{"formula": "HfTi2TaSi8", "sg": "Pm", "case": "Mg_Ti center (site 2 of 2), substitution level 1/4", "xc": "r2SCAN meta-GGA", "cell length a [Å]": 7.198, "b [Å]": 3.597, "lattice constant c [Å]": 7.246, "mean distance between the dopant and its 10 nearest neighbours [Å]": 2.744, "relative change in mean atomic volume [%]": 1.935}